Calculated properties

We ran r2SCAN on an O atom (bonded to 1 In, 1 Ga and 1 Zn; 2.82 Å from the defect) at interstitial H (charge -1; as a hydroxyl; nearest metals Ga at 2.4 Å, Ga at 2.4 Å, Zn at 2.6 Å, Zn at 3.1 Å and Zn at 3.1 Å) in amorphous-phase InGaZnO4 (remark: such values missed their lab check; a learned potential made the glass; metals trap two of the electrons, and in HSE06 such forms are almost never as stable as charge +1; includes a lasting rearrangement of the glass; the sign means little, as η is near 1) and found that its ¹⁷O QCC (C_Q) is 3.99 MHz and its quadrupolar asymmetry parameter ηQ is 0.98.